When Va_Ta^{0} (site 1 of 2) in Ta2WMoSe8 (space group P1) (cell size N_atoms = 24) is calculated with r²SCAN+rVV10, the average outward displacement of the defect's nearest neighbors is 0.039 Å and the maximum host-atom displacement is 0.435 Å.
When a neutral Zr vacancy (site 1 of 3) in Zr5SnSb2 (space group C2/c) (32-atom cell) is calculated with r2SCAN, the average outward displacement of the defect's nearest neighbors is -0.125 Å and the maximum host-atom displacement is 0.144 Å.
When Va_Sr^{0} (next to 6 Ba and 6 Sr) in Ba2Sr7 (space group P-31m) (cell size N_atoms = 27) is calculated with r2SCAN, the average outward displacement of the defect's nearest neighbors is -0.021 Å and the maximum host-atom displacement is 0.052 Å.
When a neutral In-on-Sb antisite (site 3 of 3) in In3Al2Sb5 (space group Cm) (30-atom cell) is calculated with r2SCAN, the average outward displacement of the defect's nearest neighbors is -0.024 Å and the maximum host-atom displacement is 0.083 Å.
When Si_Fe^{0} in MnFeSi2 (space group P21) (cell size N_atoms = 32) is calculated with r2SCAN (remark: doubtful), the average outward displacement of the defect's nearest neighbors is 0.022 Å and the maximum host-atom displacement is 0.221 Å.
We ran r2SCAN on Va_Pt^{0} in Sr2PtPd3 (space group R-3m) (cell size N_atoms = 24) and found that its average outward displacement of the defect's nearest neighbors is 0.015 Å and its maximum host-atom displacement is 0.040 Å.
We ran r²SCAN+D3(BJ) on Va_Zr^{0} (site 2 of 3) in Zr5P2S4 (space group R-3m) (cell size N_atoms = 33) and found that its average outward displacement of the defect's nearest neighbors is -0.058 Å and its maximum host-atom displacement is 0.132 Å.
We ran PBEsol on Va_Cu^{0} (3-fold site) in MnCu2TeO6 (space group R3) (cell size N_atoms = 40) (remark: doubtful) and found that its average outward displacement of the defect's nearest neighbors is 0.156 Å.
We ran r2SCAN on Va_P^{0} (site 2 of 5) in ordered In0.375Ga0.625P (space group Amm2) (cell size N_atoms = 32) and found that its average outward displacement of the defect's nearest neighbors is -0.126 Å and its maximum host-atom displacement is 0.539 Å.
We ran r2SCAN on Va_B^{0} (site 2 of 2) in InAl2B2As5 (space group P1) (cell size N_atoms = 30) and found that its average outward displacement of the defect's nearest neighbors is -0.254 Å and its maximum host-atom displacement is 1.748 Å.
When K_La^{0} in KLaTi2O6 (space group Imm2) (cell size N_atoms = 40) is calculated with r2SCAN, the average outward displacement of the defect's nearest neighbors is 0.111 Å and the maximum host-atom displacement is 0.450 Å.
We ran r2SCAN on a neutral Rb vacancy in Rb2CuTaS4 (space group Fddd) (32-atom cell) and found that its average outward displacement of the defect's nearest neighbors is 0.054 Å and its maximum host-atom displacement is 0.172 Å.
When Cl_I^{0} (site 3 of 3) in Y2H2ClI3 (space group P3m1) (cell size N_atoms = 32) is calculated with HSE06+D3, the average outward displacement of the defect's nearest neighbors is -0.008 Å and the maximum host-atom displacement is 0.034 Å.
When Va_Hf^{0} (site 2 of 4) in Hf4TaC3N2 (space group Cm) (cell size N_atoms = 30) is calculated with r2SCAN, the average outward displacement of the defect's nearest neighbors is 0.102 Å and the maximum host-atom displacement is 0.137 Å.
We ran PBEsol on Va_Si^{0} in Cu2FeSiSe4 (space group Fmm2) (cell size N_atoms = 32) and found that its average outward displacement of the defect's nearest neighbors is -0.049 Å and its maximum host-atom displacement is 0.115 Å.
When Va_In^{0} (site 4 of 5) in In5GaAs6 (space group P3m1) (cell size N_atoms = 36) is calculated with r2SCAN, the average outward displacement of the defect's nearest neighbors is -0.322 Å and the maximum host-atom displacement is 0.347 Å.